compound & space group & case & theory & VBM depth below vacuum [eV] \\
\hline
YScInN$_{3}$ (11$\bar{2}$0) & P3m1, trigonal & slab thickness = 6.7 Å & revPBE & 3.37 \\